Calculated properties

## germanium(II) iodide (P6_3mc), nanosheet, 4 layers thick
rev-vdW-DF2 results
directionally averaged hole effective mass (harmonic mean): 1.494 m_e

## Cs2Mg2Zn6As3P3 (C2)
DFT (r2SCAN) results
directionally averaged hole effective mass (harmonic mean): 0.394 m_e
ΔE_mix vs. Pmm2 CsMgZn3As3 and Pmm2 CsMgZn3P3: 2.526 meV/atom

## LiAl2In3S4Se4 (P-4)
DFT (r2SCAN) results
directionally averaged hole effective mass (harmonic mean): 1.454 m_e
ΔE_mix vs. P-42m LiIn5S4Se4 and P-42m LiAl5S4Se4: -10.73 meV/atom

## ordered SiS0.5Se1.5 (C2/m)
rVV10 results
directionally averaged hole effective mass (harmonic mean): 1.566 m_e

## ordered SrSi0.5Ge0.5H6 (R-3m)
TASK results
remark: doubtful
directionally averaged hole effective mass (harmonic mean): 0.973 m_e

## K2AgBr5 (I4mm)
LAK results
directionally averaged hole effective mass (harmonic mean): 0.337 m_e

## In3Ga3S2Te4 (Cm)
rVV10 results
directionally averaged hole effective mass (harmonic mean): 0.536 m_e
G_VRH: 11.48 GPa
modulus of elasticity (Hill average): 29.62 GPa
Poisson's ratio (Voigt–Reuss–Hill average): 0.290

## BaAl2S2Se2 (Cccm)
LMBJ results
directionally averaged hole effective mass (harmonic mean): 0.954 m_e

## Mg4SiGe3P2As6 (P1)
DFT (r2SCAN) results
directionally averaged hole effective mass (harmonic mean): 0.251 m_e
ΔE_mix vs. C2 Mg2Si2PAs3 and C2 Mg2Ge2PAs3: 0.394 meV/atom

## NaIBr3 (P-1)
hybrid DFT (HSE06) results
remark: doubtful
directionally averaged hole effective mass (harmonic mean): 0.864 m_e

## HfZr2S3Se3 (R3)
rVV10 results
directionally averaged hole effective mass (harmonic mean): 0.320 m_e
G_VRH: 23.31 GPa
modulus of elasticity (Hill average): 57.86 GPa
second-order elastic constant C11: 119.6 GPa
second-order elastic constant C12: 26.03 GPa

## NaAlSn2O6 (R3)
TASK results
directionally averaged hole effective mass (harmonic mean): 3.543 m_e

## Cu3Al2InSe6 (C2)
r²SCAN+D3(BJ) results
directionally averaged hole effective mass (harmonic mean): 0.475 m_e
G_VRH: 18.14 GPa
modulus of elasticity (Hill average): 45.53 GPa
ω_max(Γ) of the simulation cell: 373.4 cm⁻¹
ΔE_mix vs. P-4m2 CuAlSe2 and P-4m2 CuInSe2: -8.516 meV/atom
Poisson's ratio (Voigt–Reuss–Hill average): 0.255

## Ca2GeS4 (Fddd)
DFT (r2SCAN) results
directionally averaged hole effective mass (harmonic mean): 0.881 m_e

## Ga6Te4SeS (Cm)
r²SCAN+D3(BJ) results
directionally averaged hole effective mass (harmonic mean): 0.490 m_e

## ordered AgBTe0.25S0.25Se1.5 (P1)
DFT-PBEsol results
remark: doubtful
directionally averaged hole effective mass (harmonic mean): 0.675 m_e

## Zr2TiSnO8 (Pmma)
DFT-PBEsol results
directionally averaged hole effective mass (harmonic mean): 2.120 m_e
ω_max(Γ) of the simulation cell: 801.1 cm⁻¹

## ordered MgGeP1.5Sb0.5 (C2)
DFT (r2SCAN) results
directionally averaged hole effective mass (harmonic mean): 0.257 m_e
G_VRH: 30.62 GPa
modulus of elasticity (Hill average): 79.05 GPa
Poisson's ratio (Voigt–Reuss–Hill average): 0.291
v_L (polycrystal): 5.423 km s⁻¹
isotropic aggregate V_S: 2.945 km s⁻¹

## ordered Cd0.2Zn0.8S0.4Te0.6 (R3m)
r²SCAN+D3(BJ)+SOC results
directionally averaged hole effective mass (harmonic mean): 0.230 m_e

## Sr2SnI6 (C2/m)
optB86b-vdW results
directionally averaged hole effective mass (harmonic mean): 1.204 m_e

## In4Hf2SnO12 (P1)
DFT-PBEsol results
remark: doubtful
directionally averaged hole effective mass (harmonic mean): 2.595 m_e

## Li5CuO4 (C2/m)
TM results
remark: doubtful
directionally averaged hole effective mass (harmonic mean): 3.272 m_e

## ZrSnSe4 (P21/m), sheet, 1 layer
r²SCAN+rVV10 results
directionally averaged hole effective mass (harmonic mean): 0.284 m_e

## ordered BeGeP0.5As1.5 (C2)
DFT-PBEsol results
directionally averaged hole effective mass (harmonic mean): 0.213 m_e
G_VRH: 56.08 GPa
modulus of elasticity (Hill average): 136.0 GPa
Poisson's ratio (Voigt–Reuss–Hill average): 0.212
v_L (polycrystal): 5.793 km s⁻¹
isotropic aggregate V_S: 3.501 km s⁻¹